First-principles data

CuBi2 in I4/mcm, (101) surface, 6.6 Å film
functional: PBE
theoretical band gap: 0.00 eV

rhombohedral ordered Ge1.5Si1.5N4 in R3, neutral missing N atom (next to 1 Ge and 2 Si), supercell size: 28 atoms
functional: PBEsol
mean outward shift of the defect site's first shell of neighbours: -0.055 Å
largest shift of a host atom: 0.303 Å

orthorhombic Tl6TaNbS4Se4 in Cmm2
functional: HSE06@PBE
theoretical band gap: 2.55 eV

cubic TiV3Co8Sn4 in Pm-3m
functional: WC
density of states within about 0.4 eV of the Fermi level: 0.963 states/eV per atom
spin polarisation near the Fermi level: 20.03 %
largest spin moment on one atom: 0.990 μB

tetragonal HfCd in P4/nmm
functional: PBEsol
lattice constant a: 3.024 Å
lattice constant c: 9.041 Å
density: 11.68 g/cm³
mean distance to the nearest neighbour: 3.024 Å
shortest distance between two atoms: 3.024 Å

Cu2ZnSiSe4 in I-4
functional: PBEsol
theoretical band gap: 0.45 eV
lab value: Cu2ZnSiSe4 (wurtz-stannite, Pmn21): band gap = 2.2 eV (indirect, E parallel to c, extrapolated to 0 K)

rhombohedral ordered SrS0.25Se0.75 in R-3m
functional: PBE+D4
theoretical widest gap near the Fermi level: 2.551 eV
theoretical gap between filled and empty levels: 2.551 eV

orthorhombic CoCuGe2(100) surface in Pmn21, 7.1 Å thick film
functional: PBE
mean distance to the nearest neighbour: 2.350 Å
distance between the film's outermost nuclei: 5.351 Å
shortest distance between two atoms: 2.308 Å